First-principles data

PBEsol gives Sc on Al's site in a stack of amorphous Al2O3 between Mo(110) electrodes with 6.2 more O per nm² (2.4 Å from the electrode's outer plane at interface 1, at a site bonded to 5 O, 8.9×10¹³ per cm²) (remark: one site in one model; only its sign was checked against measurements) a shift of the electron barrier (positive if the effective work function rises) of 0.04 eV.